r2SCAN+rVV10 predicts that PtNb₂Te₆ [No. 12] has a colour parameter L* of 70, an a* value of 2, a CIE b* of 0.00 and a CIE 1976 a,b chroma of 2. r2SCAN+rVV10 gives FeLiNa₂N₂ [No. 72] a Fe 3d partial density of states at the Fermi level per eV per Fe atom of 0.61 and a N 2p partial density of states at the Fermi level per eV per N atom of 0.33.